Computed values

wet-chemical oxidation of the Si-C bond of Si(OSiH3)(OH)2-CH3 (low-k organosilicate cluster model) by aqueous CH3CO3H (explicit solvation by 3 extra waters, 1 molar etchant, oxidation in more than one elementary step) was studied in ωB97M-V/SMD//B3LYP-D4 (remark: this method missed its lab check; the change with temperature is unreliable; B3LYP-D4 and ωB97M-V disagree, so the saddle may be misplaced; probably too high, as this functional overestimates saddles with a long O-O bond), where its ΔG‡(80 °C, largest rise from reactants or any earlier minimum) equals 172.3 kJ/mol and its log10 of the reaction rate per bond in 1/s from the Eyring equation at 80 °C with 1 M etchant equals -12.6. Within PBEsol at r²SCAN's lattice, C on O's site next to Sr on Zr's site in monoclinic ZrO2 (P21/c) (charge +2, at a 3-fold site of O, C1 symmetry, local vibrational mode: the 2nd highest of 3, an asymmetric O-C-O stretch) (remark: its lab check passed, but had no case like this; the structure may be metastable in r2SCAN) is found to have a harmonic vibrational frequency of 1202 cm-1. Within rev-vdW-DF2, an ordered monolayer of the phosphonic acid C4H11O3P (R-PO(OH)2 → RPO3H* + ½ H2, R = butyl) on bare CoSi2(111), ending in a Si-Co-Si trilayer (surface density 4.1 molecules per nm², 2 in each cell) (remark: not checked against measurements) is found to have a work function of the bare surface of 5.32 eV. A Ga atom (bonded to 4 O; 2.84 Å from the defect) at interstitial H (charge -1; as a hydroxyl; nearest metals Zn at 2.5 Å, Zn at 2.5 Å, Zn at 2.7 Å, Ga at 2.8 Å and In at 3.1 Å) in amorphous In-Ga-Zn oxide (In:Ga:Zn = 1:1:2) was studied in r2SCAN (remark: not checked against measurements; a learned potential made the glass; it may ionize in a larger cell; metals trap two of the electrons, and in HSE06 such forms are almost never as stable as charge +1; includes a lasting rearrangement of the glass; without the cell's charged background, about 0.2 eV higher per unit of positive charge; with the core hole its sign may differ), where its initial-state gallium 1s core-electron binding energy minus its mean value in the film without defects equals 0.29 eV and its Ga 1s BE shift (initial state only, same atom, defective minus pristine) equals -0.12 eV. An O atom (bonded to C, and to Ga of the surface) of intact adsorbed CoCp(CO)2 on bare GaN(10-10) surface (θ = 1.01 nm⁻²) was studied in r²SCAN+rVV10, where its bond length d(O-C) equals 1.26 Å, its O–Ga bond length to the surface equals 2.15 Å and its height z (z = 0 at the top heavy atom of the adsorbate-free surface) equals 1.5 Å. Si-Si scission by F⁻(aq) (Si model cluster: Si(SiH3)F2-SiH3) (microsolvated by 6 extra waters, 1 mol/L etchant, associative route, not the most favorable path found) was studied in LC-ωPBE-D3(BJ)/SMD//B3LYP-D4 (remark: this method missed its lab check), where its ΔG‡(25 °C, largest rise from reactants or any earlier minimum) equals 75.9 kJ/mol. Within r2SCAN, Cl added to a regular Si-Si bond near the nitridated SiO2/Si(001) interface (located in Si, interface 1 at a distance of 1.2 Å) (remark: one site in one model; shallow levels aren't counted) is found to have a stable charge state q for E_F = E_V (Si) of 1 e and a most stable charge state for a Fermi level at the Si conduction-band edge of -1 e. An ordered monolayer of the phosphonic acid C11H26NO3P (R-PO(OH)2 → RPO3H* + ½ H2, R = 11-aminoundecyl) on pristine W(110) (surface density 4.72 molecules per nm², 1 in each cell) was studied in rev-vdW-DF2 (remark: this kind of calculation missed its lab check; such changes were mostly too negative; its size may be too small, as electrons may leak into the layer), where its work function shift relative to the uncoated surface equals -3.45 eV. Cl on O's site in amorphous Ga-Zn oxide (Ga:Zn = 1:1) (mean over sites) was studied in HSE06 (relaxed in HSE06) + transition-state theory with r²SCAN prefactors (remark: a learned potential made the glass; not checked against measurements; a lower hop is often missed; one hop doesn't show how mobile it is), where its log₁₀ of the minimum-barrier Cl site-to-site hop rate (per s), charge +1, at 100 °C equals -7.3, its log₁₀ of the minimum-barrier Cl site-to-site hop rate (per s), charge +1, at 250 °C equals -1.5 and its log₁₀ of the minimum-barrier Cl site-to-site hop rate (per s), charge +1, at 400 °C equals 1.8. the elementary step SiH3CH3* → SiH2CH3* + H* on the Si termination of Mo3Si(110) at 17.7 nm⁻² F precoverage (periodic surface cell of 1.35 square nanometres) was studied in optB88-vdW//rev-vdW-DF2 (remark: the same calculation in rev-vdW-DF2 missed its lab check on clean surfaces' barriers; the surface itself rearranges; the layer rearranges into a higher form than its reference, and a lower one may exist), where its barrier height from the adsorbed reactant to the transition state equals 2.63 eV and its energy of the activated complex relative to the reactant in the gas phase equals 2.26 eV. Within r2SCAN, an ordered alloy with Te substituting for 1 of 8 As atoms in AsGa (F-43m, no. 216) (electrically neutral F-43m cell of Ga8As7Te, tensile test along [111], fully relaxed apart from the imposed strain) is found to have a transverse strain perpendicular to the loading direction and to [1-10] at 1% tensile strain of -0.4 %, a transverse strain perpendicular to the loading direction and to [1-10] at 2.5% tensile strain of -0.7 %, a transverse strain perpendicular to the loading direction and to [1-10] at 5% tensile strain of -1.2 %, a transverse strain perpendicular to the loading direction and to [1-10] at 7.5% tensile strain of -1.5 %, a transverse strain perpendicular to the loading direction and to [1-10] at 10% tensile strain of -1.8 % and a transverse strain perpendicular to the loading direction and to [1-10] at 12.5% tensile strain of -2.1 %. Within r2SCAN, an O atom (bonded to 4 In; 3.10 Å from the defect) at an O vacancy with one H 2.5 Å away (charge -1; as H on metal; the missing O was bonded to 3 In; the metals nearest to the vacant site are In at 1.7 Å, In at 2.0 Å, In at 2.5 Å, In at 3.3 Å and In at 4.0 Å) in am-In2O3 (remark: such values missed their lab check; a learned potential made the glass; it may ionize in a larger cell; metals trap two of the electrons, and in HSE06 such forms are almost never as stable as charge +1) is found to have a ¹⁷O QCC (C_Q) of 1.70 MHz and an asymmetry parameter η of the electric field gradient tensor of 0.49. Within ωB97X-D3(BJ) (ωB97X-V for some structures), the reactant-side complex (gas-phase ligand exchange, ReCl5 + SiH(CH3)3 → ReHCl4 + SiCl(CH3)3) (spin multiplicity 3) is found to have a S_rel (298 K, 1 bar, separated reactants as zero) of -146.2 J/(mol K). Within RPBE//rev-vdW-DF2, the reaction Rh(CH2CHCH2)(CO)2* → Rh(CH2CHCH2)(CO)* + CO* on Si-terminated MnP-type RhSi(011) (axes b < a < c) precovered with 20.2 Rh per nm² (periodic surface cell of 1.58 square nanometres) (remark: the surface itself rearranges; the clean surface's value is doubtful; it binds differently on the clean surface; the top lies below the separated reactants or products) is found to have a transition-state energy relative to that on the clean surface, both referenced to the gas phase of -2.00 eV. A native O interstitial adjacent to a substitutional Y impurity at the Al site in corundum (Al2O3) (charge -1, spin 1/2, about C1 symmetry, nucleus: O with 2 Al at 1.85 Å, 1 O at 1.86 Å and 1 Y at 2.18 Å, part of the defect, 1.86 Å from the atom with the most spin) was studied in DD-PBE0 on HSE06 geometries (remark: this charge is never the stable one), where its isotropic part of the ¹⁷O hyperfine tensor equals -111 MHz, its electron–nuclear dipolar coupling constant T for ¹⁷O (A∥ = A_iso + 2T) equals -76.3 MHz, its ¹⁷O NQCC equals -5.65 MHz and its site spin magnetisation (Voronoi-cell integration) equals 0.431 electrons. Within ωB97M-V/SMD//B3LYP-D4, HF2⁻-mediated Sn–O bond scission in the SnO2 model cluster Sn(OH)F2-OSn(OH)3 in water (explicit solvation by 3 further H2O, 1 mol dm⁻³ etchant, mechanism in which the metal first coordinates the new ligand) (remark: this method missed its lab check; includes the metal's uptake of water; the metal may hold too few waters; forms with a further bridge, which can be much lower, were left out) is found to have an electronic energy of the post-reactive complex measured from the reactants at infinite separation of -262.1 kJ/mol.